monoclinic HfZrO₄ in Pc, hydrogen in an interstitial position paired with a magnesium substitutional on hafnium, polar orthorhombic phase, Hf and Zr in alternate (001) planes, charge -1 | r²SCAN (remark: such values missed their lab check, which had only other elements) | initial-state chemical shift of the zirconium 3d binding energy for one atom 3.1 Å from the centre of the defect, referenced to the perfect lattice: -0.07 eV | initial-state chemical shift of the hafnium 4f binding energy for one atom 3.1 Å from the centre of the defect, referenced to the perfect lattice: -0.26 eV | initial-state chemical shift of the zirconium 3d binding energy for one atom 3.2 Å from the centre of the defect, referenced to the perfect lattice: -0.33 eV | initial-state chemical shift of the hafnium 4f binding energy for one atom 3.2 Å from the centre of the defect, referenced to the perfect lattice: -0.02 eV
baddeleyite (ZrO₂), fluorine in an interstitial position, charge -1 | r²SCAN (remark: such values missed their lab check, which had only other elements) | initial-state chemical shift of the zirconium 3d binding energy for one atom 3.6 Å from the centre of the defect, referenced to the perfect lattice: -0.24 eV | initial-state chemical shift of the zirconium 3d binding energy for one atom 4.5 Å from the centre of the defect, referenced to the perfect lattice: -0.25 eV